Calculated properties

Within r²SCAN, MgAl2HfO6 (space group No. 155) is found to have a density of 6.261 g/cm3, an average nearest-neighbor distance ⟨dNN⟩ of 1.904 Å, a lattice parameter along the a axis of 5.098 Å, a unit cell dimension c of 12.47 Å and an average distance from the Mg site to its 12 nearest neighbors of 2.578 Å.

PtCo2NiSi4 (space group Pm) was studied in GGA-PBE, where its density equals 7.863 g/cm3, its average nearest-neighbor distance ⟨dNN⟩ equals 2.302 Å, its lattice parameter along the a axis equals 5.214 Å, its b lattice parameter equals 3.356 Å, its unit cell dimension c equals 5.841 Å and its lattice angle β of the conventional cell equals 90.57 °.

SrMgPt6O8 (space group Pm-3) was studied in GGA-PBE, where its density equals 11.74 g/cm3, its average nearest-neighbor distance ⟨dNN⟩ equals 2.129 Å, its lattice parameter along the a axis equals 5.844 Å and its average distance from the Sr site to its 8 nearest neighbors equals 2.702 Å.

InBP2 (space group No. 160) was studied in GGA-PBE, where its density equals 4.204 g/cm3, its average nearest-neighbor distance ⟨dNN⟩ equals 2.136 Å, its lattice parameter along the a axis equals 3.683 Å, its unit cell dimension c equals 18.93 Å and its average distance from the In site to its 4 nearest neighbors equals 2.475 Å.

Within r2SCAN+D3(BJ), AlB3Sb4 (space group No. 25) is found to have a density of 4.471 g/cm3, an average nearest-neighbor distance ⟨dNN⟩ of 2.208 Å, a lattice parameter along the a axis of 3.858 Å, a b lattice parameter of 7.685 Å, a unit cell dimension c of 6.846 Å and a first-shell ⟨d⟩ at the Sb site of 2.208 Å.

Ag2In (space group P63/mmc) was studied in GGA-PBE, where its density equals 9.314 g/cm3, its average nearest-neighbor distance ⟨dNN⟩ equals 2.832 Å, its lattice parameter along the a axis equals 4.819 Å, its unit cell dimension c equals 5.861 Å and its first-shell ⟨d⟩ at the Ag site equals 3.067 Å.

TiZrMo4N6 (space group No. 156) was studied in GGA-PBE, where its density equals 8.098 g/cm3, its average nearest-neighbor distance ⟨dNN⟩ equals 2.176 Å, its lattice parameter along the a axis equals 2.897 Å, its unit cell dimension c equals 17.13 Å and its average distance from the Ti site to its 6 nearest neighbors equals 2.141 Å.

Within GGA-PBEsol, cubic Rb2KGaF6 is found to have a density of 3.815 g/cm3 and a lattice parameter along the a axis of 8.817 Å. As measured, it has a = 8.807 Å (cubic Fm-3m).

W3NbSi8 (space group No. 10) was studied in r²SCAN, where its density equals 8.786 g/cm3, its average nearest-neighbor distance ⟨dNN⟩ equals 2.620 Å, its lattice parameter along the a axis equals 4.558 Å, its b lattice parameter equals 4.560 Å, its unit cell dimension c equals 7.902 Å and its lattice angle β of the conventional cell equals 90.06 °.

Within GGA-PBEsol, ScGaN2 (space group P-3m1) is found to have a density of 5.759 g/cm3, an average nearest-neighbor distance ⟨dNN⟩ of 2.167 Å, a lattice parameter along the a axis of 3.086 Å, a unit cell dimension c of 14.97 Å and an average distance from the Ga site to its 6 nearest neighbors of 2.148 Å.

CuBiSe2 (space group R3m) was studied in GGA-PBE, where its density equals 6.465 g/cm3, its average nearest-neighbor distance ⟨dNN⟩ equals 2.574 Å, its lattice parameter along the a axis equals 4.208 Å, its unit cell dimension c equals 21.63 Å and its average distance from the Bi site to its 4 nearest neighbors equals 2.884 Å.

Within r2SCAN+D3(BJ), TaPtTe4 (space group No. 10) is found to have a density of 8.920 g/cm3, an average nearest-neighbor distance ⟨dNN⟩ of 2.729 Å, a lattice parameter along the a axis of 6.158 Å, a b lattice parameter of 3.878 Å, a unit cell dimension c of 6.910 Å and a lattice angle β of the conventional cell of 90.73 °.

Sn2Pt2S7Se (space group P3m1) was studied in rev-vdW-DF2, where its density equals 6.136 g/cm3, its average nearest-neighbor distance ⟨dNN⟩ equals 2.510 Å, its lattice parameter along the a axis equals 3.648 Å, its unit cell dimension c equals 21.86 Å and its average distance from the Pt site to its 6 nearest neighbors equals 2.418 Å.

NbRe3S4Se4 (space group Pm) was studied in PBE+D3(BJ), where its density equals 8.121 g/cm3, its average nearest-neighbor distance ⟨dNN⟩ equals 2.435 Å, its lattice parameter along the a axis equals 5.661 Å, its b lattice parameter equals 3.158 Å, its unit cell dimension c equals 12.53 Å and its lattice angle β of the conventional cell equals 90.69 °.

TaCu (space group No. 166) was studied in GGA-PBEsol, where its density equals 13.48 g/cm3, its average nearest-neighbor distance ⟨dNN⟩ equals 2.760 Å, its lattice parameter along the a axis equals 2.760 Å, its unit cell dimension c equals 13.69 Å and its average distance from the Ta site to its 12 nearest neighbors equals 2.772 Å.

Ge2ZrNbO6 (space group No. 123) was studied in r²SCAN, where its density equals 5.303 g/cm3, its average nearest-neighbor distance ⟨dNN⟩ equals 2.162 Å, its lattice parameter along the a axis equals 4.058 Å, its unit cell dimension c equals 8.088 Å and its average distance from the Nb site to its 6 nearest neighbors equals 2.005 Å.